DFT results

Calculations on the initial uptake of bis(ethylcyclopentadienyl)ruthenium with no inhibitor on bare tetragonal W2N(001), of the β-Mo2N type versus methylated amorphous SiO2 (a model of SiOCH), with 2.8 Si-CH3 and 1.4 OH per nm² (precursor at 10 Pa) with transition-state theory on optB88-vdW//r2SCAN+rVV10 (no better than guessing on published processes) (remark: r2SCAN+rVV10 missed its lab check on sticking probabilities; first steps on ideal surfaces, not a film's selectivity; one patch of a glass that a learned potential made; the limits are for a further step that takes 1 s or no time; the slab has a lower form; the slab may have a lower form; this approach missed its lab check on selectivity; uptake on SiOCH may be too high; uptake on W2N(001) may be too high) yield a lower limit of log10 of the uptake rate on W2N(001) over that on SiOCH (150 °C) of 14.4 and a upper limit of log10 of the uptake rate on W2N(001) over that on SiOCH (150 °C) of 18.1.